First-principles data

PBE run on TbV6In4Ge2 (space group P6/mmm) finished: ΔE_f = -0.15 eV/atom
PBEsol run on CSi11 (space group C222) finished: ΔE_f = 0.40 eV/atom
rev-vdW-DF2 run on Hf2NbMoC4 (space group R3m) (remark: doubtful: it includes the strain energy of another functional's geometry) finished: ΔE_f = -0.68 eV/atom
LDA run on Sb2Se2Te (space group R-3m) finished: ΔE_f = -0.20 eV/atom
SevenNet-0 (machine-learned potential) run on ZrSiC2 (space group P63mc) finished: ΔE_f = -0.11 eV/atom
r2SCAN run on Mn6AlBSb (space group P-6) (remark: doubtful: it includes the strain energy of another functional's geometry) finished: ΔE_f = -0.04 eV/atom
PBEsol run on PtPdNi2Ge4 (space group Pm) finished: ΔE_f = -0.44 eV/atom
PBE+D3(BJ) run on WReSe3Te (space group P3m1) finished: ΔE_f = -0.18 eV/atom
PET-OMAD-S (machine-learned potential) run on Sn4PtSe10 (space group P-3m1) (remark: doubtful: it includes the strain energy of another functional's geometry) finished: ΔE_f = -0.36 eV/atom
PBE run on Ho8FeGa3 (space group P6_3mc) finished: ΔE_f = -0.36 eV/atom
PBE run on MgGaCH (space group P4/mmm) finished: ΔE_f = 0.53 eV/atom
WC run on Ni2MnTl (space group Fm-3m) finished: ΔE_f = 0.20 eV/atom
SevenNet-l3i5 (machine-learned potential) run on HfZrGe2O8 (space group I-4) finished: ΔE_f = -2.55 eV/atom
PBEsol run on SbO2 (space group P4_2/mnm) (remark: doubtful) finished: ΔE_f = -1.20 eV/atom; vs experimental value: Sb2O4 (phase not stated): formation enthalpy -907.5 kJ/mol (298 K)
PBEsol run on In2GaTlTe6 (space group P-6m2) finished: ΔE_f = 0.04 eV/atom
PBE+U run on V3MnO4F4 (space group Ama2) finished: ΔE_f = -2.75 eV/atom